Crystal	Symmetry	System	Functional	Remark	Ratio to the clean film's ballistic conductance (along the same crystal direction)
Al2Cu	I4/mcm, No. 140	isolated 1.12 nm thick (101) slab, 18-atomic-layer slab, both surfaces Al-terminated, unrelaxed spacing of 0.34 Å to the subsurface Cu layer, ordered N adlayer (4.3 atoms/nm²) on the top surface, T = 300 K, transport along [1-1-1]	r2SCAN meta-GGA	not checked against measurements; partly reconstructed from the ideal cut; for the clean film: partly reconstructed from the ideal cut	0.781
PTa	I41md, No. 109	isolated 1.14 nm thick (001) slab, 8-atomic-layer asymmetric slab, ordered H adsorption on the Ta-terminated top side at 9 × 10¹⁴ atoms/cm², 300 K, conduction along the low-conductance in-plane <100> axis	r2SCAN meta-GGA	not checked against measurements; for the clean film: magnetic here, unlike the bulk, perhaps spuriously; for the clean film: functionals differ widely on its moments	1.09